Calculated properties

SrAgAuSiTe3Se [P1]
functional: HSE06
volume per atom: 31.1 Å³/atom

KNbN2 [Fd-3m]
functional: PBEsol
remark: doubtful
reciprocal of the direction-averaged inverse hole effective mass: 0.489 m0

ZnCaSb2 [I4/mmm, no. 139]
functional: PET-OMAD-S (machine-learned potential)
volume per atom: 24.6 Å³/atom

Li4RuO4 [I4/m]
functional: r2SCAN
heat of formation: -1.73 eV atom⁻¹

ZrTaS2Te2 [P3m1]
functional: r2SCAN
remark: doubtful: it includes the strain energy of another functional's geometry
heat of formation: -1.05 eV atom⁻¹

C6H6N2O4S [Cc, no. 9]
functional: HSE06+D3
calculated band gap Eg: 3.93 eV

SnY4PTe2 [P2/m, no. 10]
functional: LDA
heat of formation: -1.42 eV atom⁻¹

C4H6N4O3S2 [P-1, no. 2], at 1 GPa
functional: r2SCAN+D3(BJ)-ATM
calculated band gap Eg: 3.49 eV

ZnSr2BN3 [P4/mmm, no. 123]
functional: MACE-MPA-0 (machine-learned potential)
remark: without LO-TO splitting
highest Γ-point phonon frequency: 1745 cm-1

Sb4S3Se3, sheet, +4% biaxial strain in its plane
functional: HSE06@PBE
remark: doubtful
conduction band minimum below the vacuum level: 4.69 eV

tetragonal rutile vanadium dioxide
functional: HLE17
net magnetization: 0.33 μ_B/atom

Co4Al3Si [P4/mmm], at 10 GPa
functional: PBEsol
calculated band gap Eg: 0.00 eV